Simulation summary

1. AlH(CH3)2* → AlH(CH3)* + CH3* on RuAl(100) with Al termination and a CO precoverage of 11.2 per nm², slab cell with a surface area of 1.07 nm²: rev-vdW-DF2 (remark: this method missed its lab check on clean surfaces' barriers; the layer rearranges into a higher form than its reference, and a lower one may exist; the barrier may be too low, as DFT didn't follow the whole path; it binds differently on the clean surface) energy of the transition state less that on the clean surface, both relative to the gas 2.99 eV
2. reaction Ru(cymene)(chd)* → Ru(cyclo[C(CH(CH2)(CH3))CHCHC(CH3)CHCH])(chd)* + H* on Ru(10-15) precovered with 11.8 H per nm², 1.69 nm² cell, chd: 1,3-cyclohexadiene, cymene: p-cymene: optB88-vdW//rev-vdW-DF2 (remark: the same calculation in rev-vdW-DF2 missed its lab check on clean surfaces' barriers; the barrier may be far too high, as the path may not begin at the reactant's lowest pose) energy of the transition state relative to the gas-phase reactant -1.98 eV, energy of the transition state less that on the clean surface, both relative to the gas 2.73 eV
3. In-Zn-O in the amorphous phase (In:Zn at. ratio 1:3), In atom (bonded to 5 O; 3.67 Å from the defect) at an O vacancy holding two H (charge 0; as two H on metals; the missing O was bonded to 3 In and 1 Zn; nearest metals In at 1.7 Å, Zn at 2.3 Å, In at 2.4 Å, In at 2.7 Å and In at 3.6 Å): HSE06 on r2SCAN geometries (remark: such values missed their lab check, which had only other elements; a learned potential made the glass) quadrupole coupling C_Q of ¹¹⁵In 273 MHz
4. Y2Si2O7 in non-crystalline form, one N2 molecule: rev-vdW-DF2 on r2SCAN+rVV10 geometries (remark: not checked against measurements; a learned potential made the glass) solution energy at the lowest site (from the free gas, negative if bound, median over 5 cells) 0.38 eV
5. Ga-Zn-O in the amorphous phase (Ga:Zn at. ratio 1:1), O atom (bonded to 2 Ga and 1 Zn; 3.95 Å from the defect) at interstitial H (charge -1; as a hydroxyl; nearest metals Zn at 2.4 Å, Ga at 2.5 Å, Ga at 2.6 Å, Zn at 2.7 Å and Ga at 3.0 Å): r2SCAN (remark: not checked against measurements; a learned potential made the glass; metals trap two of the electrons; includes a lasting rearrangement of the glass; without the cell's charged background, about 0.2 eV higher per unit of positive charge; with the core hole its sign may differ) initial-state O 1s binding-energy shift (relative to its element's mean in the defect-free film) -0.55 eV, initial-state O 1s binding-energy shift (relative to the same atom without the defect) -0.08 eV
6. initial complex of Ta(CH3)3Cl2 with Zn(C2H5)2 on the gas-phase ligand-exchange pathway to Ta(C2H5)(CH3)2Cl2 + Zn(C2H5)(CH3), singlet state: r2SCAN-D4//ωB97X-D3(BJ) (remark: not checked against measurements) enthalpy at 298 K relative to the separated reactants -12.5 kJ/mol
7. cubic GaSb, point defect W_Ga, defect charge +1, spin moment 2 μB, phonon-electron scattering not included: PBEsol (partly with r2SCAN force constants) + T-matrix and Boltzmann transport (remark: the same calculation in r2SCAN missed its lab check on dopants that give free carriers; the defect's scattering is probably a little low; leaves out scattering by the defect's spin or reorientation; the host's gap nearly or wholly closes in this functional) threshold defect concentration (lowering the lattice thermal conductivity at 300 K by 10%) 4.7e+18 cm⁻³, threshold defect concentration (lowering the lattice thermal conductivity at 300 K by 50%) 8.7e+19 cm⁻³
8. [TeO2F4]²⁻ + 2 H⁺ + 2 e⁻ ⇌ [TeOF4]²⁻ + H2O couple in water: PBE0-D3(BJ)/SMD//B3LYP-D4 with no outer waters (remark: the same calculation in ωB97M-V/SMD missed its lab check; the method's mean absolute error on like measurements is 0.38 V) standard reduction potential vs SHE 1.14 V